NaNi4Zn8 (space group I4/mmm, No. 139) by DFT (r2SCAN) -> shear elastic modulus 50 GPa, modulus of elasticity in tension 130 GPa
CdGa2SnAs4 (space group I-42m, No. 121) by DFT (r2SCAN) -> shear elastic modulus 34 GPa, modulus of elasticity in tension 87 GPa
Sr3MgO (space group Pm-3m, No. 221) by r²SCAN+rVV10 -> shear elastic modulus 20 GPa, modulus of elasticity in tension 50 GPa
Ca2MgNi16 (space group R3m, No. 160) by DFT (r2SCAN) -> shear elastic modulus 76 GPa, modulus of elasticity in tension 195 GPa
CsCl-type TiBe by DFT (r2SCAN) -> shear elastic modulus 83 GPa, modulus of elasticity in tension 205 GPa
Cu3ScO6 (space group C2/m, No. 12) by DFT (r2SCAN) -> shear elastic modulus 48 GPa, modulus of elasticity in tension 123 GPa
HfMoTc2 (space group Fm-3m, No. 225) by DFT (r2SCAN) -> shear elastic modulus 114 GPa, modulus of elasticity in tension 296 GPa
8H-ZnS (space group P6_3mc, No. 186) by DFT (r2SCAN) -> shear elastic modulus 36 GPa, modulus of elasticity in tension 93 GPa; vs experiment: ZnS (zincblende, F-43m): Young's modulus 75 GPa; ZnS (β, F-43m): shear modulus 31.8 GPa (polycrystal)
YMgIn2 (space group I-42m, No. 121) by DFT (r2SCAN) -> shear elastic modulus 12 GPa, modulus of elasticity in tension 33 GPa
HfMoP (space group P-62m) by DFT (r2SCAN) -> shear elastic modulus 129 GPa, modulus of elasticity in tension 322 GPa
TiTa3C4 (space group Pm-3m, No. 221) by DFT (r2SCAN) -> shear elastic modulus 235 GPa, modulus of elasticity in tension 568 GPa
PrFe4B4 (space group P4_2/n, No. 86) by DFT (r2SCAN) -> shear elastic modulus 110 GPa, modulus of elasticity in tension 268 GPa
Ga4SiO8 (space group C2/m, No. 12) by DFT (r2SCAN) -> shear elastic modulus 89 GPa, modulus of elasticity in tension 231 GPa
ScTi2N2 (space group Immm, No. 71) by DFT (r2SCAN) -> shear elastic modulus 133 GPa, modulus of elasticity in tension 321 GPa
CaBi2Ta2O9 (space group Cmc2_1, No. 36) by DFT (r2SCAN) -> shear elastic modulus 67 GPa, modulus of elasticity in tension 159 GPa
SrSc4Pt5 (space group R-3m, No. 166) by r²SCAN+rVV10 -> shear elastic modulus 43 GPa, modulus of elasticity in tension 111 GPa
Y2ZrN3 (space group C2/m, No. 12) by DFT (r2SCAN) -> shear elastic modulus 147 GPa, modulus of elasticity in tension 354 GPa
beta-Sr2SiO4 (space group P2_1/c, No. 14) by DFT (r2SCAN) -> shear elastic modulus 50 GPa, modulus of elasticity in tension 127 GPa
VRh2 (space group Pnma, No. 62) by DFT (r2SCAN) -> shear elastic modulus 75 GPa, modulus of elasticity in tension 205 GPa
LaAu4In2 (space group I4/mmm, No. 139) by DFT (r2SCAN) -> shear elastic modulus 29 GPa, modulus of elasticity in tension 80 GPa
Rh7Ir (space group Fm-3m, No. 225) by DFT (r2SCAN) -> shear elastic modulus 168 GPa, modulus of elasticity in tension 424 GPa
Ca2AlTaO6 (space group P2_1/c, No. 14) by DFT (r2SCAN) -> shear elastic modulus 113 GPa, modulus of elasticity in tension 283 GPa
CaLa5Se8 (space group I-4) by DFT (r2SCAN) -> shear elastic modulus 29 GPa, modulus of elasticity in tension 75 GPa
Rh3Ir2 (space group P2_1/m, No. 11) by DFT (r2SCAN) -> shear elastic modulus 190 GPa, modulus of elasticity in tension 477 GPa
MnNi7As2 (space group I4/mmm, No. 139) by DFT (r2SCAN) -> shear elastic modulus 58 GPa, modulus of elasticity in tension 157 GPa
Sc5HfN6 (space group C2/m, No. 12) by DFT (r2SCAN) -> shear elastic modulus 177 GPa, modulus of elasticity in tension 421 GPa
ZrCuSiP (space group P4/nmm, No. 129) by DFT (r2SCAN) -> shear elastic modulus 97 GPa, modulus of elasticity in tension 237 GPa
Y4Al6O15 (space group C2/c, No. 15) by DFT (r2SCAN) -> shear elastic modulus 43 GPa, modulus of elasticity in tension 115 GPa
Ta2NiBe16 (space group R3m, No. 160) by DFT (r2SCAN) -> shear elastic modulus 160 GPa, modulus of elasticity in tension 358 GPa
ScTaN2 (space group P6_3/mmc, No. 194) by DFT (r2SCAN) -> shear elastic modulus 212 GPa, modulus of elasticity in tension 512 GPa
Ca2PI (space group R-3m, No. 166) by r²SCAN+rVV10 -> shear elastic modulus 25 GPa, modulus of elasticity in tension 62 GPa
CaCd2 (space group Imma, No. 74) by DFT (r2SCAN) -> shear elastic modulus 16 GPa, modulus of elasticity in tension 44 GPa